Simulation summary

| Crystal | Case | Functional | Remark | Result |
|---|---|---|---|---|
| the aqueous cleavage of the Si-N bond of Si(NH2)2F-NHSiH3 (a cluster model of silicon nitride) by water (helped by acetic acid) | 3 further explicit waters, etchant at 1 mol/L, an alternative to the lowest path found, associative path | r2SCAN-D4/SMD//B3LYP-D4 | this method missed its lab check; ωB97M-V's Si-N barriers are far below those from measured etch rates | Gibbs free energy of activation ΔG‡ at 25 °C for the greatest climb from the reactants or any previously reached minimum 37.9 kJ mol⁻¹ |
| the aqueous cleavage of the Si-Si bond of Si(SiH3)(OH)F-SiH3 (a cluster model of silicon) by OH⁻ | 3 further explicit waters, etchant at 1 mol/L, associative path | LC-ωPBE-D3(BJ)/SMD//B3LYP-D4 | this method missed its lab check | Gibbs free energy of activation ΔG‡ at 25 °C for the greatest climb from the reactants or any previously reached minimum 42.9 kJ mol⁻¹; log10 of the reaction rate per bond in 1/s from the Eyring equation at 25 °C with 1 M etchant 5.3 |
| aqueous H2O2 oxidation of the Ge-Si bond in a Ge(OSiH3)(SiH3)2-SiH3 cluster representing SiGe with a native oxide layer | 3 further explicit waters, etchant at 1 mol/L, an alternative to the lowest path found, multistep oxidation | ωB97M-V/SMD//B3LYP-D4 | this method missed its lab check; ωB97M-V's barriers for Ge and SiGe are far above those from measured etch rates | Gibbs free energy of activation ΔG‡ at 25 °C for the greatest climb from the reactants or any previously reached minimum 105.0 kJ mol⁻¹ |
| the aqueous cleavage of the Si-N bond of Si(NH2)2F-NHSiH3 (a cluster model of silicon nitride) by acid hydrolysis with H3O⁺ | 4 further explicit waters, etchant at 1 mol/L, an alternative to the lowest path found, associative path | ωB97M-V/C-PCM//B3LYP-D4 | this method missed its lab check; a structure keeps a stray imaginary mode; ωB97M-V's Si-N barriers are far below those from measured etch rates | Gibbs free energy of activation ΔG‡ at 25 °C for the greatest climb from the reactants or any previously reached minimum 43.6 kJ mol⁻¹ |
| silicon–carbon bond cleavage by HF under aqueous conditions for SiC or SiCO modeled as the cluster Si(OH)3-CH2SiH3 | 2 further explicit waters, etchant at 1 mol/L, dissociative path | PBE0-D3(BJ)/SMD//B3LYP-D4 | this method missed its lab check | Gibbs free energy of activation ΔG‡ at 25 °C for the greatest climb from the reactants or any previously reached minimum 153.3 kJ mol⁻¹; log10 of the reaction rate per bond in 1/s from the Eyring equation at 25 °C with 1 M etchant -14.1 |
| the aqueous cleavage of the Si-O bond of Si(OH)3-OSi(OH)3 (a cluster model of SiO2) by HCl | 3 further explicit waters, etchant at 1 mol/L, its parts already together, associative path | LC-ωPBE-D3(BJ)/SMD//B3LYP-D4 | this method missed its lab check | Gibbs free energy of activation ΔG‡ at 25 °C for the greatest climb from the reactants or any previously reached minimum 82.5 kJ mol⁻¹; common logarithm of the transition-state theory (TST) rate per bond per second with 1 molar pre-associated etchant at 25 °C -1.7 |
| the aqueous oxidation of the Si-H bond of Si(GeH3)F2-H (a cluster model of SiGe) by HO2⁻ | 3 further explicit waters, etchant at 1 mol/L, an alternative to the lowest path found, multistep oxidation | PBE0-D3(BJ)/SMD//B3LYP-D4 | this method missed its lab check; rough, as a constrained structure stands in for a saddle | Gibbs free energy of activation ΔG‡ at 25 °C for the greatest climb from the reactants or any previously reached minimum 53.3 kJ mol⁻¹ |
| Si-Si bond scission by HF(aq) in SiH2(OH)-Si(GeH3)3 (a molecular model of SiGe) | 3 further explicit waters, etchant at 1 mol/L, an alternative to the lowest path found, associative path | PBE0-D3(BJ)/SMD//B3LYP-D4 | this method missed its lab check | Gibbs free energy of activation ΔG‡ at 25 °C for the greatest climb from the reactants or any previously reached minimum 75.1 kJ mol⁻¹ |
| aqueous cleavage of the Si-H bond of Si(OSiH3)3-H (a cluster model of silicon's native oxide) by F⁻ | 3 further explicit waters, etchant at 1 mol/L, associative path | ωB97M-V/SMD//B3LYP-D4 | this method missed its lab check | Gibbs free energy of activation ΔG‡ at 25 °C for the greatest climb from the reactants or any previously reached minimum 78.9 kJ mol⁻¹; log10 of the reaction rate per bond in 1/s from the Eyring equation at 25 °C with 1 M etchant -1.0; log_10 of the per-bond second-order Eyring rate constant (M⁻¹ s⁻¹) at 25 °C in the dilute limit -1.0 |
| Ge–H bond cleavage in the germanium cluster model Ge(GeH3)2(OH)-H by HF2⁻ in aqueous solution | 3 further explicit waters, etchant at 1 mol/L, an alternative to the lowest path found, direct path with no adduct | LC-ωPBE-D3(BJ)/SMD//B3LYP-D4 | this method missed its lab check; ωB97M-V's barriers for Ge and SiGe are far above those from measured etch rates | Gibbs free energy of activation ΔG‡ at 25 °C for the greatest climb from the reactants or any previously reached minimum 129.6 kJ mol⁻¹ |
| Si-N bond breaking by H2O (H3PO4-assisted, aqueous, Si3N4 cluster model SiF3-NH2) | 3 further explicit waters, etchant at 1 mol/L, associative path | ωB97M-V/C-PCM//B3LYP-D4 | this method missed its lab check; ωB97M-V's Si-N barriers are far below those from measured etch rates | activation free energy at 25 °C (largest rise from the reactants or any earlier minimum, on or off the pathway) 64.3 kJ mol⁻¹; log10 of the reaction rate per bond in 1/s from the Eyring equation at 25 °C with 1 M etchant 1.5 |
| the aqueous cleavage of the Si-C bond of Si(OH)3-CH3 (a cluster model of a low-k organosilicate) by water (helped by NH3) | 3 further explicit waters, etchant at 1 mol/L, associative path | DLPNO-CCSD(T)/CBS//B3LYP-D4 plus ωB97M-V/SMD solvation | this method missed its lab check | Gibbs free energy of activation ΔG‡ at 25 °C for the greatest climb from the reactants or any previously reached minimum 171.0 kJ mol⁻¹; log10 of the reaction rate per bond in 1/s from the Eyring equation at 25 °C with 1 M etchant -17.2 |
| aqueous-phase Si–O bond-breaking reaction between H3PO4 and Si(OH)F2-OH | 3 further explicit waters, etchant at 1 mol/L, associative path | LC-ωPBE-D3(BJ)/SMD//B3LYP-D4 | this method missed its lab check | Gibbs free energy of activation ΔG‡ at 25 °C for the greatest climb from the reactants or any previously reached minimum 38.4 kJ mol⁻¹; log10 of the reaction rate per bond in 1/s from the Eyring equation at 25 °C with 1 M etchant 6.1 |
| HF-mediated Si–O cleavage of SiF3-OGe(OH)3 in water (cluster model for the oxide of SiGe) | 3 further explicit waters, etchant at 1 mol/L, an alternative to the lowest path found, associative path | ωB97M-V/SMD//B3LYP-D4 | this method missed its lab check; the vibrations don't confirm a saddle | Gibbs free energy of activation ΔG‡ at 25 °C for the greatest climb from the reactants or any previously reached minimum 32.6 kJ mol⁻¹ |
| F⁻-assisted aqueous reaction Si(NH2)2F-NHSiH3 + H2O (Si–N cleavage, silicon nitride cluster model) | 3 further explicit waters, etchant at 1 mol/L, a second alternative to the lowest path found, associative path | LC-ωPBE-D3(BJ)/SMD//B3LYP-D4 | this method missed its lab check; ωB97M-V's Si-N barriers are far below those from measured etch rates | Gibbs free energy of activation ΔG‡ at 25 °C for the greatest climb from the reactants or any previously reached minimum 68.9 kJ mol⁻¹ |
| aqueous cleavage of the In-O bond of In(OH)2(H2O)-OSn(OH)3 (a cluster model of an oxide of In, Ga, Zn or Sn, such as IGZO or ITO) by HF | 3 further explicit waters, etchant at 1 mol/L, a path on which the metal first binds the new group | LC-ωPBE-D3(BJ)/SMD//B3LYP-D4 | this method missed its lab check; the metal has fewer neighbors than in many solids, so may react far more easily than its film; the metal may hold too few waters; ωB97M-V's barriers on metals are below measured ones; forms with a further bridge, which can be much lower, were left out | Gibbs free energy of activation ΔG‡ at 25 °C for the greatest climb from the reactants or any previously reached minimum 49.7 kJ mol⁻¹; log10 of the reaction rate per bond in 1/s from the Eyring equation at 25 °C with 1 M etchant 4.1 |